Calculated properties

At the LDA level, FeNi3Ga12 (Amm2) (remark: doubtful: it includes the strain energy of another functional's geometry) shows an enthalpy of mixing ΔH<sub>mix</sub> from the P42/mnm end members NiGa<sub>3</sub> and FeGa<sub>3</sub> of -7.764 meV atom⁻¹.